Relaxed structures from a DFT study of the aqueous oxidation of the Si-Si bond of SiF3-Si(SiH3)2GeH3 (a cluster model of SiGe) by peracetic acid; 3 further explicit waters, multistep oxidation

They can include metastable forms and fragments. Learned potentials proposed many of the starting structures.

The reactants' complex (2 C, 3 F, 1 Ge, 19 H, 6 O and 4 Si atoms, singlet), relaxed in B3LYP-D4 in a continuum of water:
35
pbc="F F F"
F 0.132 2.578 -0.515
Si 0.263 2.172 1.034
F 0.202 3.6 1.784
F 1.794 1.733 1.234
Si -1.376 0.741 1.832
Si -0.345 -1.179 2.709
Si -2.514 1.937 3.5
Ge -2.845 0.269 -0.007
O 0.65 -0.43 -0.285
O 1.976 -0.911 -0.072
C 2.876 -0.362 -0.917
C 4.263 -0.79 -0.552
O 2.578 0.391 -1.822
O -0.814 -1.474 -3.854
O -0.527 -2.464 -1.36
O 0.188 0.975 -3.159
H -0.535 -2.338 1.804
H -0.97 -1.497 4.02
H 1.104 -0.944 2.925
H -3.625 1.104 4.03
H -3.08 3.193 2.942
H -1.597 2.277 4.619
H -2.065 0.215 -1.329
H -3.537 -1.085 0.238
H -3.917 1.373 -0.097
H 0.193 -1.244 -0.699
H 4.828 -0.99 -1.472
H 4.263 -1.67 0.104
H 4.743 0.05 -0.024
H -0.493 -0.557 -3.654
H -1.739 -1.368 -4.121
H 0.051 -3.241 -1.395
H -0.662 -2.187 -2.306
H 0.971 0.752 -2.608
H -0.436 1.37 -2.53

The products' complex (2 C, 3 F, 1 Ge, 19 H, 6 O and 4 Si atoms, singlet), relaxed in B3LYP-D4 in a continuum of water:
35
pbc="F F F"
F -3.1 -0.95 -0.617
Si -1.727 -1.049 -1.596
F -0.306 -1.21 -2.612
F -1.8 -2.681 -1.549
Si -1.057 0.02 1.184
Si -2.641 1.747 1.379
Si 0.945 0.716 2.199
Ge -1.805 -1.956 2.324
O -0.765 -0.304 -0.445
O 2.683 0.804 -1.009
C 2.003 1.797 -1.281
C 2.585 3.16 -1.478
O 0.691 1.753 -1.398
O 1.953 -1.616 -1.463
O 1.567 -3.031 0.621
O -2.494 -0.189 -2.784
H -2.402 2.512 2.634
H -2.504 2.682 0.23
H -4.035 1.235 1.41
H 2.01 -0.317 2.102
H 1.468 1.989 1.636
H 0.632 0.936 3.636
H -3.341 -2.005 2.447
H -1.205 -2.025 3.744
H -1.347 -3.215 1.553
H 1.078 -1.528 -1.943
H 3.675 3.103 -1.574
H 2.324 3.774 -0.6
H 2.138 3.638 -2.361
H 2.223 -0.665 -1.208
H 1.817 -2.547 1.426
H 1.788 -2.165 -0.603
H 0.624 -3.236 0.739
H -1.971 -0.047 -3.586
H 0.298 0.869 -1.155

An intermediate (2 C, 3 F, 1 Ge, 19 H, 6 O and 4 Si atoms, singlet), relaxed in B3LYP-D4 in a continuum of water:
35
pbc="F F F"
F 1.926 -0.256 -0.521
Si 1.154 0.194 0.854
F 1.548 -1.332 1.558
F 2.25 0.962 1.797
Si -1.072 -0.056 1.602
Si -0.944 0.127 3.939
Si -2.555 1.6 0.873
Ge -1.985 -2.226 1.166
O 0.539 1.683 0.105
O 1.56 2.502 -0.55
C 1.456 2.503 -1.884
C 2.498 3.384 -2.506
O 0.621 1.87 -2.508
O -0.815 -0.398 -2.023
O 1.236 -3.475 -0.09
O 0.437 -2.533 -2.287
H -0.074 -0.935 4.51
H -2.291 0 4.56
H -0.382 1.446 4.339
H -2.133 2.941 1.356
H -3.918 1.339 1.416
H -2.666 1.647 -0.608
H -1.154 -3.326 1.86
H -3.421 -2.296 1.733
H -2.057 -2.554 -0.338
H 0.545 -4.036 0.298
H 3.152 2.752 -3.127
H 3.096 3.915 -1.756
H 1.993 4.104 -3.167
H -0.065 -1.603 -2.175
H -0.297 0.439 -2.114
H 1.373 -2.752 0.561
H -1.536 -0.337 -2.668
H 0.76 -2.903 -1.362
H 1.223 -2.391 -2.844

The products' complex (2 C, 3 F, 1 Ge, 19 H, 6 O and 4 Si atoms, singlet), relaxed in B3LYP-D4 in a continuum of water:
35
pbc="F F F"
F 3.213 0.406 1.633
Si 2.368 -0.736 0.925
F 2.977 -2.09 1.511
F 2.765 -0.78 -0.609
Si -0.678 -0.164 1.733
Si -0.583 -0.094 4.082
Si -1.275 1.96 0.941
Ge -2.308 -1.794 1.069
O 0.831 -0.699 1.243
O 1.588 1.756 -0.268
C 1.614 2.024 -1.465
C 2.318 3.225 -2.032
O 1.021 1.28 -2.382
O 0.706 -3.238 -1.193
O -2.695 -1.083 -3.022
O -0.372 -0.717 -1.569
H 0.495 0.824 4.543
H -0.309 -1.447 4.636
H -1.881 0.386 4.626
H -0.401 3.039 1.465
H -2.639 2.178 1.507
H -1.378 2.054 -0.534
H -1.611 -3.088 0.604
H -3.214 -2.146 2.27
H -3.216 -1.281 -0.065
H -2.922 -0.331 -3.592
H 3.055 2.9 -2.783
H 2.817 3.791 -1.237
H 1.586 3.867 -2.548
H 0.047 -1.6 -1.46
H 1.662 -3.383 -1.263
H -3.392 -1.095 -2.346
H 0.471 -3.553 -0.305
H -1.173 -0.853 -2.123
H 0.512 0.479 -1.993

A reactant or product on its own (3 F, 1 Ge, 9 H, 1 O and 4 Si atoms, singlet), relaxed in B3LYP-D4 in a continuum of water:
18
pbc="F F F"
F 1.867 0.153 3.304
Si 2.195 0.297 1.759
F 3.193 1.522 1.625
F 3.005 -1.003 1.342
O 0.9 0.503 0.893
Si -0.321 0.088 -0.201
Si -0.052 1.476 -2.076
Si -2.361 0.461 0.899
Ge -0.048 -2.223 -0.777
H -0.183 2.907 -1.694
H 1.288 1.26 -2.681
H -1.098 1.142 -3.077
H -3.476 0.136 -0.029
H -2.462 -0.404 2.103
H -2.475 1.883 1.317
H -0.039 -3.086 0.501
H 1.28 -2.44 -1.531
H -1.214 -2.672 -1.678
